- alpha-cristobalite SiO2 [P41212]: HSE06@PBE theoretical band gap 7.4 eV [observed: SiO2 (phase not stated): band gap = 9.0 eV (300 K)]
- W2Ni2AgAu [Imma]: MACE-MPA-0 (machine-learned potential) lowest optical phonon at the zone centre (negative if imaginary) 33.02 cm⁻¹